Calculations on Sr3GaN3 (space group Pnma, #62) with r2SCAN meta-GGA yield an electron effective mass m* of 0.28 m_0. With r2SCAN+rVV10, we obtain for (NH4)2Cu(PO3F)2·2H2O (space group C2/m, #12) an electron effective mass m* of 25.00 m_0. Calculations on LiAsF6·3H2O (space group P6_3mc, #186) with r2SCAN+rVV10 yield an electron effective mass m* of 0.99 m_0. With r2SCAN meta-GGA, we obtain for InGa2F9 (space group P321) an electron effective mass m* of 0.53 m_0. With r2SCAN meta-GGA, we obtain for TlPbRhF6 (space group P-31c) an electron effective mass m* of 3.60 m_0. With r2SCAN+rVV10, we obtain for NdYI6 (space group C2, #5) an electron effective mass m* of 0.86 m_0. Calculations on K2Cu2PdBr6 (space group C2/m) with r2SCAN+rVV10 yield an electron effective mass m* of 2.30 m_0. Calculations on K5US5 (space group C2/m, #12) with r2SCAN+rVV10 yield an electron effective mass m* of 7.40 m_0.